DFT results

| formula | space group | case | method | configurational energy relative to the ordered P-3m1 structure containing 25% unlike pairs [meV per atom] |
|---|---|---|---|---|
| HfZr3N4 | #164 | P-3m1 configuration, 12% heteroatomic pairs | PET-OMat-S (machine-learned potential) | 0.753 |